First-principles data

## tetragonal S₂Se₂TeZn₅ [I-4m2, no. 119], under uniaxial strain of +1% in the [001] direction
PBEsol results
average transverse strain: -0.358 %

## W2MoS3Se3 [Cm], +1.5% biaxial strain in the (001) plane
PBE+D3(BJ) results
calculated VBM–CBM gap: 0.77 eV

## WMo2ReS8 [P3m1]
PBE+D3(BJ) results
total magnetic moment per atom: 0.03 μB/atom

## W [Im-3m]
PBEsol results
density of states within about 0.2 eV of the Fermi energy: 0.460 states/eV per atom
average band velocity magnitude at EF: 8.081 10⁵ m/s
Voigt–Reuss–Hill shear modulus: 158.6 GPa
Young's modulus E in the Hill approximation: 409.6 GPa
c11: 552.1 GPa
c12: 214.1 GPa
observed: shear modulus = 150 GPa (approximate), Young's modulus = 411 GPa (fiber), C11 = 501 GPa (bcc), C12 = 205.8 GPa (single crystal, 293 K, ultrasonic)

## ScMn5Sn2C2 [I4/mmm]
PET-OMat-S (machine-learned potential) results
cell volume per atom: 13.2 Å³ per atom

## tetragonal BaC₂ [I4/mmm, no. 139], lattice parameters set to SrC₂ values
rSCAN results
remark: without LO-TO splitting
ω_max(Γ): 1970 cm^-1

## tetragonal NiO₆Pb₂W [I4/m, no. 87]
PBE results
remark: doubtful
directionally averaged hole effective mass (harmonic mean): 2.504 m₀

## PbZrN2 [P3m1]
PBE+D3(BJ) results
cell volume per atom: 19.6 Å³ per atom

## rhombohedral Ge₃N₈Si₃ [R3, no. 146]
HSE06@PBE results
calculated VBM–CBM gap: 4.33 eV

## AlB2N3 [P-6m2]
PBE+D3(BJ) results
lattice parameter a: 2.696 angstrom
calculated density: 2.380 g/cc
avg. NN distance rNN: 1.594 angstrom
shortest N–X distance (X in the first shell): 1.557 angstrom
first-shell N bond distance (max.): 1.669 angstrom

## BaSnTi2O6 [Amm2]
r2SCAN results
E_form: -2.96 eV/atom

## WV2 [Fd-3m], on the lattice of TaV2
PET-OMAD-S (machine-learned potential) results
Voigt–Reuss–Hill shear modulus: 69.76 GPa
Young's modulus E in the Hill approximation: 186.0 GPa
c11: 291.1 GPa
c12: 133.4 GPa
c44: 64.26 GPa
ν (Hill average): 0.333

## hexagonal AsNiPd [P-62m, no. 189], under uniaxial strain of +2.4% in the [11-20] direction
PBE results
lattice parameter a: 6.239 angstrom
c-axis lattice parameter: 3.744 angstrom
calculated density: 9.328 g/cc
avg. NN distance rNN: 2.446 angstrom
shortest Pd–X distance (X in the first shell): 2.546 angstrom
first-shell Pd bond distance (max.): 3.346 angstrom
observed: unstrained AsNiPd (majakite): density = 10.42 g/cm³ (X-ray density)

## tetragonal N₂NbTi [P4/mmm, no. 123]
MACE-MPA-0 (machine-learned potential) results
c44: 63.54 GPa
ν (Hill average): 0.325
longitudinal wave speed cL in a polycrystal: 7.922 km/s
shear sound speed (polycrystalline): 4.038 km/s
θD from elastic constants: 619.5 K

## tetragonal CCu₂OV₆ [P4/mmm, no. 123]
PBE results
E_form: -0.39 eV/atom

## ZrCo2 [Fd-3m]
PBE results
density of states within about 0.2 eV of the Fermi energy: 1.310 states/eV per atom